Computed values

| Compound | Space group | System | Theory | Remark | Result |
|---|---|---|---|---|---|
| aluminum nitride (AlN) | - | S(N)–Ca(Al) complex, charge 0, atom: Al with 3 N at 1.85 to 1.87 Å and 1 S at 2.18 Å, 2.2 Å from the defect | DFT-r2SCAN | - | ground-state q_Bader(Al) 2.38 e; change in Al Bader charge relative to the perfect crystal -0.02 e |
| bare non-crystalline Al2O3 | - | surface Al atom (bonded to 5 O; 2.4 Å below the adsorbate-free surface's top heavy atom) beside intact adsorbed ZrCl4, coverage 0.90 per nm² | r2SCAN on r2SCAN+rVV10 geometries | one small patch, and a learned potential made the glass; at best metastable, as a reacted form is lower | ground-state partial charge on Al from Bader analysis 2.51 e; Bader charge of Al with the core hole (hole charge included) 2.96 e |
| zinc-blende AlAs | F-43m | Se on As's site, charge +1 | DFT-r2SCAN | - | avg. Bader charge (4 Al sites, 2.6 Å from defect center) 2.00 e; avg. Bader charge (12 As sites, 4.0 Å from defect center) -1.99 e |
| hydroxylated wurtzite ZnO(0001), with 5.6 bridging OH per nm² | - | Al atom (in C2H6Al; bonded to 2 C, and to 2 O of the surface) of reacted AlMe3 (split into C2H6Al (on O) and CH3 (on Zn)), coverage 0.92 per nm² | r2SCAN on r2SCAN+rVV10 geometries | the slab has an unscreened polarization field; other products may be lower | ground-state partial charge on Al from Bader analysis 2.38 e; Bader charge of Al with the core hole (hole charge included) 2.62 e; increase in the adsorbate's Bader electron population with the core hole (an overestimate of the charge transfer) 0.29 |
| palladium silicide (Pd2Si) | P-62m | Al(i) | DFT-r2SCAN | - | Al Bader charge 1.86 e; atomic magnetic moment of aluminum 0 Bohr magnetons; V_rel 16.3 Å^3; minimum Al-Pd distance 2.42 Å; minimum Al-Si distance 2.74 Å |
| hydroxylated anatase TiO2(001) at a terminal OH coverage of 4.7 nm⁻² | - | Al atom (in C4H10AlO; bonded to O and C, and to 2 O of the surface) of the adsorbed product of the step O-H* + AlMe2(OiPr) → O-AlMe(OiPr)* + CH4, coverage 0.78 per nm² | r2SCAN on r2SCAN+rVV10 geometries | the real surface's full reconstruction is left out; the product may have lower forms | ground-state partial charge on Al from Bader analysis 2.42 e; Bader charge of Al with the core hole (hole charge included) 2.77 e; increase in the adsorbate's Bader electron population with the core hole (an overestimate of the charge transfer) 0.27 |